First-principles data

Fe₂PdPt (#65), P = 4 GPa
functional: PBEsol
DOS near EF (about ±0.2 eV): 0.628 states/eV per atom
Fermi velocity averaged over the Fermi surface: 4.459 10⁵ m/s
spin polarization P close to the Fermi level: -42.27 %
highest spin magnetic moment among all atomic sites: 2.812 μ_B

ReTe₄W (#187), P = 3 GPa
functional: LDA
DOS near EF (about ±0.2 eV): 0.589 states/eV per atom

MoS2 (R-3m)
functional: PBE
DOS near EF (about ±0.2 eV): 0.332 states/eV per atom

AgClNiP (#160)
functional: LDA
remark: doubtful: the average over energy may be far from the value at the Fermi level itself, and can even change the other way
DOS near EF (about ±0.2 eV): 0.614 states/eV per atom

O₅RuW (#38)
functional: PBEsol
DOS near EF (about ±0.2 eV): 0.243 states/eV per atom

CGePb₂ (#115)
functional: optB88-vdW
DOS near EF (about ±0.2 eV): 0.254 states/eV per atom
Hill shear modulus: 18.52 GPa
Young's modulus E in the Hill approximation: 48.95 GPa
stiffness matrix element C11: 69.40 GPa
stiffness matrix element C12: 37.76 GPa
stiffness matrix element C13: 36.00 GPa

S₂Ta, freestanding sheet, in-plane εxx = εyy = +0.75%
functional: MS2
DOS near EF (about ±0.2 eV): 0.758 states/eV per atom
energy difference ΔE with respect to the unstrained lattice: 1.786 meV atom⁻¹
average in-plane stress (tensile positive): 1.219 N/m

NiAs-type MoN (P63/mmc), at 2.5 GPa
functional: optB86b-vdW
DOS near EF (about ±0.2 eV): 0.475 states/eV per atom
Fermi velocity averaged over the Fermi surface: 6.861 10⁵ m/s